DFT results

Q: What does HSE06 give for C on Si's site near the interface of nitrided SiO2 on 4H-SiC(11-20) (6.8 Å into the 4H-SiC from interface 2, at a site bonded to 4 C) (remark: one site in one model; shallow levels aren't counted)?
A: The stable charge state across the 4H-SiC band gap is 0.00 e.